crystal, symmetry, case, theory, result
YHf2, R-3m, -, PBEsol, product of resistivity and electron mean free path in the ab plane 10.89 10⁻¹⁶ Ω m²; c-axis resistivity–mean free path product 14.51 10⁻¹⁶ Ω m²; Hill-averaged Poisson ratio 0.284; longitudinal acoustic velocity (polycrystalline average) 3.539 km s⁻¹; S-wave velocity of the polycrystalline material 1.945 km s⁻¹; ΘD (elastic) 223.3 K
SrMgPd2Ga, "I-4m2, tetragonal", -, PBEsol, product of resistivity and electron mean free path in the ab plane 11.75 10⁻¹⁶ Ω m²; c-axis resistivity–mean free path product 17.63 10⁻¹⁶ Ω m²; Hill-averaged Poisson ratio 0.360; longitudinal acoustic velocity (polycrystalline average) 4.006 km s⁻¹; S-wave velocity of the polycrystalline material 1.871 km s⁻¹; ΘD (elastic) 229.5 K
ordered Ba0.75Sr0.25, "I4/mmm, tetragonal", -, PBEsol, product of resistivity and electron mean free path in the ab plane 29.75 10⁻¹⁶ Ω m²; c-axis resistivity–mean free path product 25.41 10⁻¹⁶ Ω m²
Y5Mg, "P-6m2, hexagonal", -, PBEsol, product of resistivity and electron mean free path in the ab plane 14.55 10⁻¹⁶ Ω m²; c-axis resistivity–mean free path product 25.65 10⁻¹⁶ Ω m²; Hill-averaged Poisson ratio 0.283; longitudinal acoustic velocity (polycrystalline average) 3.939 km s⁻¹; S-wave velocity of the polycrystalline material 2.167 km s⁻¹; ΘD (elastic) 231.1 K
ZnSi3, P-6m2, -, PBEsol, product of resistivity and electron mean free path in the ab plane 4.365 10⁻¹⁶ Ω m²; c-axis resistivity–mean free path product 5.324 10⁻¹⁶ Ω m²
Y2CdCu3, "P4mm, tetragonal", -, PBEsol, product of resistivity and electron mean free path in the ab plane 19.39 10⁻¹⁶ Ω m²; c-axis resistivity–mean free path product 44.53 10⁻¹⁶ Ω m²; Hill-averaged Poisson ratio 0.338; longitudinal acoustic velocity (polycrystalline average) 4.181 km s⁻¹; S-wave velocity of the polycrystalline material 2.069 km s⁻¹; ΘD (elastic) 261.6 K
Ru2Ga3, "I4/mmm, tetragonal", -, PBEsol, product of resistivity and electron mean free path in the ab plane 11.65 10⁻¹⁶ Ω m²; c-axis resistivity–mean free path product 18.58 10⁻¹⁶ Ω m²; Hill-averaged Poisson ratio 0.330; longitudinal acoustic velocity (polycrystalline average) 5.377 km s⁻¹; S-wave velocity of the polycrystalline material 2.706 km s⁻¹; ΘD (elastic) 377.9 K
BaMg3La2, "P4/mmm, tetragonal", -, PBEsol, product of resistivity and electron mean free path in the ab plane 18.02 10⁻¹⁶ Ω m²; c-axis resistivity–mean free path product 23.07 10⁻¹⁶ Ω m²; Hill-averaged Poisson ratio 0.245; longitudinal acoustic velocity (polycrystalline average) 3.522 km s⁻¹; S-wave velocity of the polycrystalline material 2.047 km s⁻¹; ΘD (elastic) 211.7 K
BaMg2Zn, "R3m, rhombohedral", -, r²SCAN, product of resistivity and electron mean free path in the ab plane 15.46 10⁻¹⁶ Ω m²; c-axis resistivity–mean free path product 33.87 10⁻¹⁶ Ω m²
Heusler ScPd2Sn, Fm-3m, "+3% uniaxial strain along [001], other dimensions held", r²SCAN, "product of resistivity and electron mean free path in the ab plane 14.36 10⁻¹⁶ Ω m²; c-axis resistivity–mean free path product 13.64 10⁻¹⁶ Ω m²; E_strain 7.277 meV per atom; σ (uniaxial, tension positive) 4.264 GPa"
La2AsTe, "R3m, rhombohedral", -, r²SCAN, product of resistivity and electron mean free path in the ab plane 19.20 10⁻¹⁶ Ω m²; c-axis resistivity–mean free path product 87.48 10⁻¹⁶ Ω m²
Zr2MoRh, "P4/mmm, tetragonal", at the lattice parameters of Zr2MoAg, PBEsol, product of resistivity and electron mean free path in the ab plane 10.84 10⁻¹⁶ Ω m²; c-axis resistivity–mean free path product 12.24 10⁻¹⁶ Ω m²
ZrInGa2, "I-4m2, tetragonal", -, r²SCAN, product of resistivity and electron mean free path in the ab plane 16.05 10⁻¹⁶ Ω m²; c-axis resistivity–mean free path product 17.69 10⁻¹⁶ Ω m²
BaPtGa3, "I4mm, tetragonal", -, PBEsol, product of resistivity and electron mean free path in the ab plane 10.75 10⁻¹⁶ Ω m²; c-axis resistivity–mean free path product 23.27 10⁻¹⁶ Ω m²; Hill-averaged Poisson ratio 0.312; longitudinal acoustic velocity (polycrystalline average) 3.665 km s⁻¹; S-wave velocity of the polycrystalline material 1.916 km s⁻¹; ΘD (elastic) 230.4 K
ZrTiC2, P4/mmm, -, PBEsol, product of resistivity and electron mean free path in the ab plane 27.24 10⁻¹⁶ Ω m²; c-axis resistivity–mean free path product 24.77 10⁻¹⁶ Ω m²
MgVPd2, P4/mmm, -, PBEsol, product of resistivity and electron mean free path in the ab plane 9.478 10⁻¹⁶ Ω m²; c-axis resistivity–mean free path product 12.13 10⁻¹⁶ Ω m²; Hill-averaged Poisson ratio 0.284; longitudinal acoustic velocity (polycrystalline average) 5.484 km s⁻¹; S-wave velocity of the polycrystalline material 3.014 km s⁻¹; ΘD (elastic) 409.9 K
MgScTa, "I4mm, tetragonal", -, r²SCAN, product of resistivity and electron mean free path in the ab plane 18.05 10⁻¹⁶ Ω m²; c-axis resistivity–mean free path product 73.90 10⁻¹⁶ Ω m²
RuRh2, "P-3m1, trigonal", -, r²SCAN, product of resistivity and electron mean free path in the ab plane 3.595 10⁻¹⁶ Ω m²; c-axis resistivity–mean free path product 6.028 10⁻¹⁶ Ω m²
ZrAg2, "I4/mmm, tetragonal", at the lattice parameters of YAg2, r²SCAN, product of resistivity and electron mean free path in the ab plane 31.39 10⁻¹⁶ Ω m²
NiAu2Zn, "I-4m2, tetragonal", -, r²SCAN, product of resistivity and electron mean free path in the ab plane 14.23 10⁻¹⁶ Ω m²; c-axis resistivity–mean free path product 7.136 10⁻¹⁶ Ω m²
BaLaCu2Ge2, "P-3m1, trigonal", -, PBEsol, product of resistivity and electron mean free path in the ab plane 16.21 10⁻¹⁶ Ω m²; c-axis resistivity–mean free path product 84.60 10⁻¹⁶ Ω m²; Hill-averaged Poisson ratio 0.305; longitudinal acoustic velocity (polycrystalline average) 3.997 km s⁻¹; S-wave velocity of the polycrystalline material 2.117 km s⁻¹; ΘD (elastic) 247.1 K
BaY, P-6m2, -, r²SCAN, product of resistivity and electron mean free path in the ab plane 15.99 10⁻¹⁶ Ω m²; c-axis resistivity–mean free path product 18.63 10⁻¹⁶ Ω m²
YAg3P, "P4mm, tetragonal", -, PBEsol, product of resistivity and electron mean free path in the ab plane 15.39 10⁻¹⁶ Ω m²; c-axis resistivity–mean free path product 17.71 10⁻¹⁶ Ω m²; Hill-averaged Poisson ratio 0.345; longitudinal acoustic velocity (polycrystalline average) 4.317 km s⁻¹; S-wave velocity of the polycrystalline material 2.100 km s⁻¹; ΘD (elastic) 263.6 K
ScIr2In, "P4/mmm, tetragonal", -, PBEsol, product of resistivity and electron mean free path in the ab plane 33.89 10⁻¹⁶ Ω m²; c-axis resistivity–mean free path product 20.81 10⁻¹⁶ Ω m²